DFT results

α-cristobalite SiO2(101) with a single-silanol density of 4.9 nm⁻², loss peak (mostly the bend of OH bonded to Hf and Si) in the infrared difference spectrum (after less before, reacting groups only, field normal to the surface, 20 cm-1 line width) of the step O-HfCl3* + H → O-HfCl2* + HCl (earlier: HfCl4 binds at O-H and loses Cl as HCl), 1.6 nm² cell by r2SCAN+rVV10 (remark: not checked against measurements; the product may have lower forms) → IR intensity loss per cell (equivalent single line of the same peak height) 120 km/mol